First-principles data

MnFe₂Co [#139] was studied in HSE06 (remark: doubtful: it relaxed to a cell whose proportions differ from the given one's by over 8%), where its net magnetic moment equals 2.97 μB per atom.
UGa [#65] (initial space group Cmmm) was studied in PBEsol (remark: doubtful), where its net magnetic moment equals 0.05 μB per atom.